First-principles data

| formula | space group | system | method | remark | result | expt. |
|---|---|---|---|---|---|---|
| wurtzite CuH | - | - | PBE+D3(BJ) | - | calculated maximum gap around the Fermi energy 0.653 eV; calculated E_gap (HOMO-LUMO) 0.653 eV | - |
| HfGeSi4N8 | Pm, no. 6 | - | PBE | doubtful: it includes the strain energy of another functional's geometry | formation energy -0.9 eV/atom | - |
| Nb2CO | P-62m, no. 189 | Hf_Nb (next to 3 C and 3 O), 5.56% Hf substitution | LDA | - | density of states within about 0.4 eV of the Fermi energy 0.170 states/eV per atom | - |
| ordered W0.5Mo0.5Si2 | - | (100) surface slab, thickness ≈ 9 Å, indexed as {110} in the underlying tetragonal cell, Ta substituted for the outermost Mo | PBE | - | calculated Eg 0.0 eV | - |
| ordered Zr0.75Ti0.25Re2 | P3m1, no. 156 | - | PET-OMat-S (machine-learned potential) | - | cell volume per atom 17 Å^3/atom | - |
| PbTiBr6 | R3, no. 146 | two-dimensional structure, 4L | PBEsol | doubtful | VBM depth below vacuum 6.9 eV | - |
| ordered In0.5Al0.5P0.25As0.75(010) slab | Cm, no. 8 | 8.2 Å thick film | LDA | - | mean distance to the closest neighbouring atom 2.431 angstrom; vertical distance between the film's topmost and bottommost nuclei 7.008 angstrom; shortest interatomic contact 2.328 angstrom | - |
| ordered Hf0.5Ti0.5Si(100) slab | Pmn21, no. 31 | 7.4 Å thick film | r²SCAN | - | density of states within about 0.2 eV of the Fermi energy 0.524 states/eV per atom | - |
| ordered ZnSi0.5Ge0.5N2 | Pc, no. 7 | - | MACE-MPA-0 (machine-learned potential) | - | bulk elastic modulus 180 GPa | - |
| ZnGePAs | R3m, no. 160 | Zn_i×, 28-atom supercell, elemental reference states | LDA | doubtful: it includes the strain energy of another functional's geometry | E_f 0.4 eV | - |
| SnSSe | Cm, no. 8 | two-dimensional structure, 1-layer-thick film | PBE+D3(BJ) | - | mean distance to the closest neighbouring atom 2.627 angstrom; thickness t measured between outermost atomic centres 3.433 angstrom; lattice constant a 3.749 angstrom; length of lattice vector b 32.29 angstrom | - |
| CsRbSnI6 | F-43m, no. 216 | Rb_Cs×, 36 atoms per supercell | PBEsol | - | mean outward NN displacement Δr around the defect -0.020 angstrom; maximum change in position of a host atom 0.020 angstrom | - |
| SrMnO3 | P63/mmc, no. 194 | - | r²SCAN | not the ground state | largest local spin magnetic moment μ_spin 2.791 μB | SrMnO3 (cubic perovskite, Pm-3m): ordered moment 2.6 μB (for Mn) |
| In3TeSeS | Cm, no. 8 | two-dimensional structure, 3L | r2SCAN+D3(BJ)-ATM | doubtful | VBM depth below vacuum 5.5 eV | - |
| Ca2TiGeN4 | I-4, no. 82 | - | PBEsol | - | formation energy -1.1 eV/atom | - |
| alpha-quartz GeO2 | P3221 | (0001) surface, 9.5 Å film | LDA | - | conduction band minimum below the vacuum level 5.2 eV | - |